Computed values

formula; symmetry; system; functional; remark; phonon frequency f_50 at 50% of the accumulated κ_ph [THz]; phonon MFP at 50% thermal conductivity accumulation [nm]
ZnTe; F-43m; C on Te's site, charge -2, no free-carrier scattering, 1e20 defects/cm³, 300 K, relaxation-time approximation; HSE06 (partly with r²SCAN force constants) + T-matrix and Boltzmann transport; "the same calculation in r2SCAN missed its lab check on dopants that give free carriers; the defect's scattering is probably a little low"; 0.89; 380